DFT results

| Compound | System | Functional | Remark | Intra-adsorbate Sc–Br bond length [Å] |
|---|---|---|---|---|
| ScBr₃ adsorbed on the CH₃-precovered (8.6 nm⁻²), Al/Sc-terminated Al₃Sc(111) surface | surface cell area 1.16 nm² | rev-vdW-DF2 | the layer rearranges into a higher form than its reference, and a lower one may exist | 2.50 |